Calculated properties

## Sn4S5Se3 [Cm], +1.5% uniaxial strain along [010]
PBE+D3(BJ) results
lattice parameter a: 24.28 angstrom
unit-cell parameter b: 3.790 angstrom
lattice parameter c: 6.439 angstrom
calculated density: 5.072 g/cm^3
mean nearest-neighbor separation: 2.616 angstrom
shortest Sn–X distance (X in the first shell): 2.581 angstrom

## CrCS [Pmn2_1, no. 31]
GGA-PBEsol results
lattice parameter a: 2.889 angstrom
unit-cell parameter b: 5.221 angstrom
lattice parameter c: 4.273 angstrom
calculated density: 4.950 g/cm^3
mean nearest-neighbor separation: 1.799 angstrom
shortest S–X distance (X in the first shell): 1.715 angstrom